First-principles data

Calculations on TiAgAl5 [Cm] with r2SCAN meta-GGA yield a volume of 16.4 Å³/atom.

With r2SCAN meta-GGA, we obtain for a neutral Ag-on-Zn antisite in LaAg2Zn [R-3m] (32-atom cell) a density of states within about 0.4 eV of the Fermi level of 0.644 states/eV per atom.

With optPBE-vdW, we obtain for the (100) facet of orthorhombic AgScSe2 [P212121, No. 19] (9.9 Å film) (remark: doubtful: it includes the strain energy of another functional's geometry) a surface energy of 0.60 J/m2.

Calculations on Mg incorporated on the Ni sublattice in 2H-barium nickelate (1 in 6) with r2SCAN meta-GGA yield a net spin moment of the cell of 2 μB and a largest spin moment on one atom of 0.173 μB.

With DFT-LDA, we obtain for a neutral Si vacancy in SrCaSi [F-43m] (24-atom cell) (remark: doubtful) a net spin moment of the cell of 0.264 μB and a largest spin moment on one atom of 0.004 μB.

With r2SCAN meta-GGA, we obtain for Bi incorporated on the Sc sublattice in rhombohedral ScHCl [R-3m, No. 166] (1 in 8) (remark: doubtful: it includes the strain energy of another functional's geometry) a substitution energy of 4.57 eV.

Calculations on the (11-20) facet of rhombohedral potassium tantalate (KTaO3) [R-3, No. 148] (5.4 Å film) with r2SCAN meta-GGA yield an ionization energy of 6.24 eV.

Calculations on neutral Bi on the Ca site in tetragonal ordered Sr0.5Ca0.5Bi3 [P4/mmm, No. 123] (32-atom cell, from the pure elements) with MACE-MPA-0 (machine-learned potential) yield a defect formation energy of 2.38 eV.